Computed values

formula, symmetry, method, cell volume per atom [A^3/atom]
Nb2MoO8, P1, hybrid DFT (HSE06), 14.0
Ti11Mo10Al59, "P2/m, no. 10", DFT (r2SCAN), 15.2
CaThTe2, "P4/mmm, no. 123", r²SCAN+rVV10, 31.3
MgSnS2, "R-3m, no. 166", HSE06+D3, 20.3
MgHf(BO3)2, "R-3, no. 148", DFT (r2SCAN), 9.8
LiSrScN2, "P2_1/c, no. 14", DFT (r2SCAN), 14.9
MgAl2SnN4, "P-42_1c, no. 114", DFT (r2SCAN), 12.1
CsCuZnHfS4, "Ama2, no. 40", r²SCAN+rVV10, 26.0
Ta4FeCo3Ge4, "P-43m, no. 215", DFT (r2SCAN), 15.3
Bi2Se, P-3m1, r²SCAN+D4, 32.1
Sc5RhPd3Cu, "P4/nmm, no. 129", DFT (r2SCAN), 17.5
CaMg2Mn2(CN2)5, "P-1, no. 2", r²SCAN+rVV10, 11.5